| Formula | Symmetry | Theory | Remark | Energy of formation [eV per atom] |
|---|---|---|---|---|
| NpC6 | P4/mmm | DFT-r2SCAN | not the ground state; doubtful: it includes the strain energy of another functional's geometry | 1.92 |
| MoSnPtTe6 | Cm | DFT (LDA) | doubtful: it includes the strain energy of another functional's geometry | -0.09 |
| hexagonal Zr<sub>2</sub>NiSi<sub>3</sub> | No. 194 | SevenNet-0 (machine-learned potential) | - | -0.73 |
| tetragonal Co<sub>2</sub>PtNi<sub>2</sub>Al<sub>5</sub> | No. 107 | DFT-r2SCAN | - | -0.70 |